DFT results

Ba2SrCaTe4 (P2/m) by M11-L -> calculated largest spacing between adjacent energy levels near the Fermi level 2.119 eV, calculated E_gap (HOMO-LUMO) 2.119 eV
Ni₆Zn₂Ge (P6̄2m), (101̄0) surface plane, 11.7 Å thick film by vdW-DF2 -> DOS near E_F (about ±0.2 eV) 0.803 states/eV per atom
LiTiP₂O₇ (P2₁), neutral missing O atom (site 6 of 7), calculated in a cell of 44 atoms by r2SCAN+rVV10 -> calculated largest spacing between adjacent energy levels near the Fermi level 2.993 eV, calculated E_gap (HOMO-LUMO) 0.823 eV
PtV₂S₆, Ti replacing vanadium in a sheet, substitution level 1/6 by r2SCAN meta-GGA -> DOS near E_F (about ±0.4 eV) 0.223 states/eV per atom